DFT results

C8H9N3O2S2 (P-1) / rVV10 / Hill-averaged shear modulus GH 6.88 GPa / polycrystalline Young's modulus (Hill) 18.04 GPa / isotropic Poisson ratio (VRH) 0.311
Hf4Se5S3 (Pm) / r2SCAN+D3(BJ) / Hill-averaged shear modulus GH 21.09 GPa / polycrystalline Young's modulus (Hill) 52.57 GPa / isotropic Poisson ratio (VRH) 0.246
AlB2-type WB2 / MACE-MPA-0 (machine-learned potential) / Hill-averaged shear modulus GH 140.0 GPa / polycrystalline Young's modulus (Hill) 356.0 GPa / c11 544.2 GPa / c12 133.9 GPa / c13 143.1 GPa / c33 419.3 GPa
Cd2GeSe4 (I-42m) / MACE-MPA-0 (machine-learned potential) / Hill-averaged shear modulus GH 11.63 GPa / polycrystalline Young's modulus (Hill) 30.22 GPa / c11 34.61 GPa / c12 15.73 GPa / c13 22.60 GPa / c33 37.04 GPa
ordered Ba0.25Ca0.75O (Cmmm) / MACE-MPA-0 (machine-learned potential) / Hill-averaged shear modulus GH 55.22 GPa / polycrystalline Young's modulus (Hill) 137.1 GPa / isotropic Poisson ratio (VRH) 0.241 / longitudinal sound velocity vl (polycrystalline) 6.248 km s⁻¹ / polycrystalline transverse sound velocity 3.650 km s⁻¹ / elastic Debye temperature θD 477.3 K
IrAlF6 (R-3) / PET-OMat-S (machine-learned potential) / Hill-averaged shear modulus GH 37.83 GPa / polycrystalline Young's modulus (Hill) 86.74 GPa / c11 83.99 GPa / c12 -9.50 GPa / c13 37.69 GPa / c33 101.0 GPa
KBaP (F-43m) / SOGGA / Hill-averaged shear modulus GH 12.31 GPa / polycrystalline Young's modulus (Hill) 32.01 GPa / c11 50.20 GPa / c12 14.92 GPa / c44 9.64 GPa
BeCu2SnTe4 (I-4) / PET-MAD-S 1.6 (machine-learned potential) / Hill-averaged shear modulus GH 22.65 GPa / polycrystalline Young's modulus (Hill) 58.97 GPa / c11 68.13 GPa / c12 41.29 GPa / c13 39.95 GPa / c33 67.20 GPa
Al5PtPd2 (I4/mmm), on the lattice of Al5PtNi2 / EAM (force field) / Hill-averaged shear modulus GH 53.99 GPa / polycrystalline Young's modulus (Hill) 146.8 GPa / c11 223.6 GPa / c12 152.0 GPa / c13 150.2 GPa / c33 217.1 GPa
FePt3 (R-3m), cell parameters taken from MoPt3 / MACE-MPA-0 (machine-learned potential) / Hill-averaged shear modulus GH 57.38 GPa / polycrystalline Young's modulus (Hill) 156.9 GPa / c11 322.8 GPa / c12 168.2 GPa / c13 128.4 GPa / c33 285.0 GPa
Rb2PbSn2Se4 (C2/m) / PET-OMat-S (machine-learned potential) / Hill-averaged shear modulus GH 8.47 GPa / polycrystalline Young's modulus (Hill) 22.03 GPa / isotropic Poisson ratio (VRH) 0.301 / longitudinal sound velocity vl (polycrystalline) 2.435 km s⁻¹ / polycrystalline transverse sound velocity 1.300 km s⁻¹ / elastic Debye temperature θD 133.1 K
Ce2Ru2Al2C (C2/m) / PET-OMat-S (machine-learned potential) / Hill-averaged shear modulus GH 38.22 GPa / polycrystalline Young's modulus (Hill) 100.4 GPa / isotropic Poisson ratio (VRH) 0.313 / longitudinal sound velocity vl (polycrystalline) 4.527 km s⁻¹ / polycrystalline transverse sound velocity 2.362 km s⁻¹ / elastic Debye temperature θD 294.9 K
Hf2Co3Zn (P-3m1) / SevenNet-0 (machine-learned potential) / Hill-averaged shear modulus GH 23.33 GPa / polycrystalline Young's modulus (Hill) 66.78 GPa / c11 202.1 GPa / c12 148.6 GPa / c13 133.9 GPa / c33 221.4 GPa
Ir2Sn (Pnma) / SevenNet-0 (machine-learned potential) / Hill-averaged shear modulus GH 31.01 GPa / polycrystalline Young's modulus (Hill) 88.58 GPa / isotropic Poisson ratio (VRH) 0.428 / longitudinal sound velocity vl (polycrystalline) 3.818 km s⁻¹ / polycrystalline transverse sound velocity 1.353 km s⁻¹ / elastic Debye temperature θD 180.0 K
Cu2CdGeS3Se (Cm) / r2SCAN / Hill-averaged shear modulus GH 28.41 GPa / polycrystalline Young's modulus (Hill) 75.53 GPa / isotropic Poisson ratio (VRH) 0.329 / longitudinal sound velocity vl (polycrystalline) 4.761 km s⁻¹ / polycrystalline transverse sound velocity 2.403 km s⁻¹
Ti3CrC4 (Cmmm) / MACE-MPA-0 (machine-learned potential) / Hill-averaged shear modulus GH 192.4 GPa / polycrystalline Young's modulus (Hill) 467.1 GPa / isotropic Poisson ratio (VRH) 0.213 / longitudinal sound velocity vl (polycrystalline) 9.998 km s⁻¹ / polycrystalline transverse sound velocity 6.035 km s⁻¹ / elastic Debye temperature θD 935.6 K